r2SCAN+rVV10 gives Al5Sb3Te3 (Pmm2, #25) a BTE-calculated LTC along the a axis at 300 K using r2SCAN of 12.55 W/(m·K), a κ_lat,b (300 K, BTE, r2SCAN) of 5.26 W/(m·K), a c-axis phonon thermal conductivity κph at T = 300 K (Boltzmann transport equation, r²SCAN meta-GGA) of 6.69 W/(m·K), a phonon mean-free-path at a normalised accumulated thermal conductivity of 0.5 at 300 K (Peierls–Boltzmann equation, r²SCAN) of 52.4 nm, an isotopically pure average lattice thermal conductivity at 300 K (r2SCAN, BTE) of 8.54 W/(m·K) and a relative weight of four-phonon processes in the scattering of heat-conducting phonons at 300 K (r2SCAN Boltzmann transport) of 17.3 %.
r2SCAN predicts that the (310) surface of TiNb5 (C2/m) has a specific surface energy of 2.17 J/m2.
derived from AMSET without the carriers' screening of phonons (r2SCAN's bands fitted to HSE06's, with spin-orbit coupling), and from the phonons' Boltzmann equation (r2SCAN+rVV10) predicts that ZnMg2As2 (P3m1, #156) has a p-type zT_max at 900 K with κ_lat extrapolated from 300 K of 0.76.
r2SCAN predicts that the TiY8N6(2-1-19) surface (R-3, #148) has a work function Φ of 2.61 eV.
r2SCAN predicts that hexagonal Al2CaO4 has a bulk modulus of 85 GPa.
r2SCAN predicts that AlSiP (P3m1) (temperature: 300) has a phonon thermal conductivity κph in the direction where it is highest, from the Boltzmann equation with r2SCAN at 300 K of 96.45 W/(m·K), an isotopically pure average lattice thermal conductivity at 300 K (r2SCAN, BTE) of 93.44 W/(m·K), a relative weight of four-phonon processes in the scattering of heat-conducting phonons at 300 K (r2SCAN Boltzmann transport) of 7.5 %, a phonon mean-free-path at a normalised accumulated thermal conductivity of 0.5 at 300 K (Peierls–Boltzmann equation, r²SCAN) of 240.7 nm, a BTE-calculated LTC along the a axis at 300 K using r2SCAN of 96.45 W/(m·K) and a κ_lat,b (300 K, BTE, r2SCAN) of 96.45 W/(m·K).
Boltzmann equation in r2SCAN+rVV10 gives ZnCdTeSe (R3m, #160) a ratio of coherence conductivity κc to total lattice thermal conductivity κL at 300 K (BTE with the r2SCAN functional) of 1.06 %, a ratio of the largest to the smallest principal lattice thermal conductivity at 300 K in r2SCAN with van der Waals interactions of 1.13, a κ_lat along the lowest-conductivity axis (T = 300 K, r2SCAN+rVV10) of 6.23 W/(m·K), a mean fractional phonon linewidth ⟨Γ/ω⟩ at T = 300 K from vdW-corrected r²SCAN of 1.9 % and a mean κ_lat at T = 300 K obtained by solving the phonon Boltzmann equation with r2SCAN force constants of 6.76 W/(m·K).
r2SCAN predicts that the SnNiZr10Sb4(100) surface (I422, #97) (spin polarization neglected) has a specific surface energy of 1.43 J/m2.
r2SCAN+rVV10 predicts that La2CaSb2 (I4/mmm, #139) has a theoretical density of 5.62 g/cm³, a formation energy with respect to competing phases of 36 meV atom⁻¹, an atomization energy per atom of 4.49 eV/atom and a density of states at the Fermi level of 0.43 per eV per atom.
r2SCAN predicts that YCu4P3 (P4/nmm) has a bulk modulus of 121 GPa.
r2SCAN gives the RbO3(11-2) surface (P2_1/c, #14) (remark: may be polar) a specific surface energy of 0.20 J/m2.
Boltzmann equation in the hybrid HSE06 gives cubic SnBaO3 (Pm-3m, #221) (temperature: 300) a HSE06-BTE ⟨κl⟩ at 300 K of 7.95 W/(m·K), a lattice contribution to the thermal conductivity at 300 K, minimized over direction (Boltzmann equation, HSE06 hybrid functional) of 7.95 W/(m·K), a ratio of largest to smallest principal lattice thermal conductivity at 300 K from the phonon Boltzmann equation at the HSE06 level of 1.00, a HSE06 mean relative line width of the phonon modes at 300 K from the Peierls-Boltzmann equation of 2.42 % and an off-diagonal fraction κOD/κL at 300 K from phonon Boltzmann transport at the HSE06 level of 3.66 %. As measured, SnBaO3 (Pm-3m) has a thermal conductivity of 9.7 W/(m K) (cubic, ceramic, 298 K).
r2SCAN gives Ba3SiO5 (I4/mcm, #140) a bulk modulus of 83 GPa.
r2SCAN+rVV10 predicts that the SnMgAsP(010) surface (Cc, #9) has an ionisation energy of 5.58 eV.
r2SCAN predicts that hcp Hf (P6_3/mmc, #194) has an attenuation length at a wavelength of 30.4 nm from time-dependent DFT of 5.7 nm, an attenuation length at a wavelength of 58.4 nm from time-dependent DFT of 46.2 nm, a 30.4 nm reflectivity calculated with time-dependent DFT of 4.68 % and a 58.4 nm reflectivity calculated with time-dependent DFT of 4.11 %.
optB86b-vdW predicts that AuIrBa3 (R3, #146) (remark: with spin-orbit coupling) has a formation energy with respect to competing phases of 55 meV atom⁻¹.
r2SCAN+rVV10 gives Te2SeO7 (Pmn2_1, #31) a bulk modulus of 35 GPa.
r2SCAN+rVV10 predicts that HfH2Te (R-3m, #166) has an E_form of -0.62 eV/atom.
r2SCAN+rVV10 gives PdGeSe (P2_13, #198) an E_form of -0.42 eV/atom.
r2SCAN predicts that the (211) surface of cubic PbHfO3 (Pm-3m) (remark: perhaps lowered by a distortion) has a specific surface energy of 1.03 J/m2.
HSE06 predicts that AlN has a calculated band gap of 5.63 eV. Experimentally, AlN (P63mc) has a band gap of 6.2 eV (wurtzite, 298 K).
r2SCAN gives Ni4MgAs2 (P4_2/mnm, #136) a bulk modulus of 150 GPa.
an optimally tuned hybrid (PBE-based, with a spin-orbit correction) predicts that NbCuK2S4 (Fddd, #70) has a calculated smallest vertical gap minus fundamental gap at the optimally tuned hybrid level of 0.22 eV.
r2SCAN+rVV10 predicts that PdLa5Se4 (I4/mmm, #139) has a volume per atom of 28.2 Å³/atom.
Boltzmann equation in r2SCAN, with W's mass set to 96 predicts that WZn3N4 (Pmn2_1, #31) (temperature: 300, mass of: W, mass: 96.0) has a coherence fraction κC/(κP + κC) at 300 K from r2SCAN BTE calculations with one element's mass modified of 0.85 %, a four-phonon scattering fraction for heat-carrying modes at 300 K from the Boltzmann transport equation with r2SCAN and an altered atomic mass for one element of 6.4 %, a κ-weighted median phonon MFP at 300 K with mass substitution on one element (Boltzmann transport, r2SCAN meta-GGA) of 239.2 nm, a r2SCAN phonon thermal conductivity in the a direction at 300 K from Boltzmann transport theory with one element's mass artificially altered of 30.49 W/(m·K), a b-direction κph at 300 K from the Peierls–Boltzmann equation at the r²SCAN level, with one element assigned a different atomic mass of 28.64 W/(m·K) and a c-axis lattice thermal conductivity at 300 K from the Boltzmann transport equation in r2SCAN with the atomic mass of one element altered of 35.25 W/(m·K).
r2SCAN predicts that PbMn2O6 (P-31m) has a theoretical density of 7.13 g/cm³, a formation energy with respect to competing phases of -32 meV atom⁻¹ and an atomization energy per atom of 4.62 eV/atom.
HSE06 gives Ge3TeSe2 (P3m1) a calculated lowest direct bandgap of 0.82 eV and a calculated Eg^SOC of 0.57 eV.
r2SCAN+rVV10 predicts that SnZrO3 (R-3, #148) has a phonon mean-free-path at a normalised accumulated thermal conductivity of 0.5 at 300 K (Peierls–Boltzmann equation, r²SCAN) of 120.5 nm, an isotopically pure average lattice thermal conductivity at 300 K (r2SCAN, BTE) of 11.15 W/(m·K) and a relative weight of four-phonon processes in the scattering of heat-conducting phonons at 300 K (r2SCAN Boltzmann transport) of 5.0 %.
r2SCAN with the gap of HSE06, with independent particles gives Sr2InTaO6 (I4/m) an extinction coefficient k of the film at 633 nm of 0.00 and a refractive index n of the film at 633 nm of 2.00.
r2SCAN+rVV10, for the best-conducting or the mean polarisation predicts that Zn3Ni2Zr (P6/mmm, #191) (remark: above a zero of ε1 at 2.90 eV that is too damped to count) has an energy ħω_pl of the lowest plasma resonance (highest-conductivity or mean polarisation) of 13.69 eV.
r2SCAN gives Ta3AlC (Pm-3m) a volume per atom of 15.6 Å³/atom.
HSE06 predicts that MgZn3O4 (P3m1) has a κph(300 K) along a from HSE06 Boltzmann transport calculations of 44.59 W/(m·K), a HSE06 phonon thermal conductivity in the b direction at 300 K from Boltzmann transport theory of 44.59 W/(m·K), a c-axis lattice thermal conductivity at 300 K from the Boltzmann transport equation with HSE06 of 29.90 W/(m·K), a Λ50 at 300 K (phonon BTE, HSE06) of 158.4 nm, an isotopically pure mean κL at 300 K (HSE06, BTE) of 42.92 W/(m·K) and a HSE06-BTE ratio of four-phonon to total scattering for heat-conducting modes at T = 300 K of 7.3 %.